orthorhombic ZrS2 (Pca21, no. 29) / r2SCAN (remark: doubtful: the k-points may have missed a band edge, or a crossing of bands) / average electron effective mass: 1.03 m_0
hexagonal diamond Si (P63/mmc) / r2SCAN / stiffness matrix element C33: 228.3 GPa / stiffness matrix element C44: 53.99 GPa / Hill-averaged Poisson ratio: 0.215 / empirical-model Hv: 10.33 GPa / isotropic aggregate VP: 9.011 km/s / polycrystalline shear wave velocity: 5.431 km/s; vs observed: Si (Fd-3m): Poisson's ratio = 0.279, microindentation hardness = 1100 kgf/mm² (293 K, as cast), longitudinal speed of sound = 8600 m/s; Si (diamond, Fd-3m): transverse speed of sound = 5845 m/s (298 K)